Within r2SCAN meta-GGA, an O atom (bonded to 2 In, 1 Ga and 1 Zn; 2.69 Å from the defect) at an O vacancy (charge 0; the missing O was bonded to 2 In and 2 Zn; nearest metals In at 2.1 Å, In at 2.1 Å, Zn at 2.5 Å, Zn at 2.6 Å and Ga at 3.7 Å) in low-density a-InGaZnO$_4$ (ρ = 5.24 g/cm³) (remark: such values missed their lab check; a learned potential made the glass; includes a lasting rearrangement of the glass) is found to have a ¹⁷O quadrupole coupling constant (C_Q) of 3.00 MHz and a η$_Q$ of 0.56.

An O atom (bonded to 1 In, 1 Ga and 2 Zn; 3.45 Å from the defect) at interstitial H (charge -1; as a hydroxyl; nearest metals Ga at 2.5 Å, Ga at 2.6 Å, Zn at 2.7 Å, Zn at 2.7 Å and Zn at 3.0 Å) in amorphous oxide with a metal composition of In:Ga:Zn = 2:1:2 was studied in LAK on r²SCAN geometries (remark: such values missed their lab check; a learned potential made the glass; it may ionize in a larger cell; metals trap two of the electrons, and in HSE06 such forms are almost never as stable as charge +1; includes a lasting rearrangement of the glass), where its ¹⁷O quadrupole coupling constant (C_Q) equals -1.45 MHz.

Within HSE06 on r²SCAN geometries, an O atom (bonded to 2 In and 1 Ga; 3.37 Å from the defect) at an O vacancy holding two H (charge +2; as one H on metal and a hydroxyl; the missing O was bonded to 3 In; nearest metals In at 1.9 Å, In at 2.1 Å, In at 2.3 Å, In at 3.1 Å and Ga at 3.3 Å) in amorphous oxide with a metal composition of In:Ga:Zn = 2:1:1 (remark: such values missed their lab check; a learned potential made the glass) is found to have a ¹⁷O quadrupole coupling constant (C_Q) of 4.70 MHz.